Simulation summary

We ran r2SCAN+rVV10 on orthorhombic Bi₂K₂O₅ (space group Ima2, no. 46) and found that its ρ_calc is 6.28 g/cm^3, its decomposition energy ΔEd (compound minus competing phases) is 25 meV atom⁻¹, its cohesive energy is 3.73 eV atom⁻¹ and its electronic DOS g(EF) is 0.04 per eV per atom.
When hexagonal ZnKSb (space group P6₃/mmc, no. 194) is calculated with r2SCAN meta-GGA, the bulk modulus B0 is 29 GPa.
When orthorhombic C₄H₆O₃N₂ (space group P2₁2₁2₁, no. 19) is calculated with r2SCAN+D4, the elastic shear modulus is 7 GPa and the modulus of elasticity in tension is 17 GPa.
When triclinic PdSe₆I₂ (space group P1̄, no. 2) is calculated with r2SCAN meta-GGA, the high-frequency dielectric constant ε∞ (r2SCAN) is 10.91.
When the (110) surface plane of cubic trinickel silicide (space group Pm3̄m, no. 221) (spin-restricted) is calculated with r2SCAN meta-GGA, the WF is 4.8 eV.
We ran r2SCAN meta-GGA on triclinic CaSi₂O₅ and found that its elastic shear modulus is 83 GPa and its modulus of elasticity in tension is 208 GPa.
When orthorhombic Ni₂Hf₃Si₃ (space group Cmcm, no. 63) is calculated with r2SCAN meta-GGA, the ρ_calc is 10.16 g/cm^3, the decomposition energy ΔEd (compound minus competing phases) is -1 meV atom⁻¹, the cohesive energy is 6.20 eV atom⁻¹ and the electronic DOS g(EF) is 0.40 per eV per atom. When it is measured, the density is 9.97 g/cm³ (orthorhombic, X-ray density, X-ray diffraction).
We ran r2SCAN+U+rVV10 on orthorhombic CoAgPO₄ (space group Pnma, no. 62) and found that its largest local moment is 2.61 Bohr magnetons, its μ0M is 0.00 T and its lowest energy among non-FM spin configurations, referenced to FM is -8 meV per magnetic atom.
When cubic Na₃OI (space group Pm3̄m, no. 221) is calculated with HSE06 hybrid DFT, the calculated Eg is 3.5 eV.
When rhombohedral Tl₂SrC₂O₆ (space group R3̄m, no. 166) is calculated with AFQMC on cohesion (with the RPA's size correction), the atomisation energy per atom calculated with AFQMC is 5.19 eV atom⁻¹ and the fraction of the cohesive energy due to electron correlation is 38 %.
We ran r2SCAN meta-GGA on the (110) surface plane of tetragonal Ni₂ZnO₄ (space group I4₁/a, no. 88) and found that its surface formation energy is 1.2 J/m^2.
We ran r2SCAN+rVV10 on rhombohedral Sb₁₆Te₃ (space group R3̄m, no. 166) and found that its cell volume per atom is 31 Å³/atom.
We ran r2SCAN meta-GGA on triclinic rubidium pyroselenite (space group P1, no. 1) and found that its formation energy per atom is -1.3 eV atom⁻¹.
We ran r2SCAN meta-GGA on the (001) surface plane of monoclinic La₅O₂NS₄ (space group C2/m, no. 12) and found that its surface formation energy is 0.7 J/m^2.
When orthorhombic AlZnON (space group Pmc2₁, no. 26) is calculated with r2SCAN meta-GGA, the formation energy per atom is -1.7 eV atom⁻¹.
We ran HSE06 hybrid DFT on monoclinic Sb₂Se₃O₁₀ (space group C2/c, no. 15) and found that its formation energy per atom is -0.9 eV atom⁻¹.
We ran r2SCAN+U on CaLaNiMoO6 (space group Pc) and found that its formation energy per atom is -2.6 eV atom⁻¹.
We ran a device simulation on DFT inputs on orthorhombic MoBa₃N₄ (space group Pbca, no. 61) (light: 405, lifetime: 1, gap: HSE06, bands: semilocal, electron mobility: 2, hole mobility: 2) (remark: with an input set by hand) and found that its electron drift mobility in the PV cell is 2.0 cm2/V·s and its μp in the cell is 2.0 cm2/V·s.
When monoclinic VTi₂O₅ (space group C2/c, no. 15) is calculated with r2SCAN meta-GGA (remark: the magnetic order is undecided), the largest local moment is 1.85 Bohr magnetons, the μ0M is 0.00 T and the lowest energy among non-FM spin configurations, referenced to FM is -4 meV per magnetic atom.
When the (20-1) surface of Tb3CoNi (space group C2/m) is calculated with r2SCAN meta-GGA, the surface formation energy is 1.0 J/m^2.
When trigonal In₂MgC₂ (space group P3̄m1, no. 164) is calculated with G0W0 with the Wannier-Mott model (from r2SCAN) (remark: with the binding by the Wannier-Mott model), the calculated optical energy gap from BSE on top of G0W0 is 0.40 eV and the lowest direct exciton energy (G0W0+BSE) is 0.40 eV.
We ran r2SCAN meta-GGA on the (221̄) surface plane of monoclinic AlK₃O₃ (space group C2/m, no. 12) and found that its surface formation energy is 0.5 J/m^2.
When 211 MAX phase AlNb₂C is calculated with r2SCAN meta-GGA, the cell volume per atom is 15 Å³/atom.
We ran r2SCAN meta-GGA on the (111) surface plane of orthorhombic IrTiSi (space group Pnma, no. 62) and found that its WF is 4.4 eV.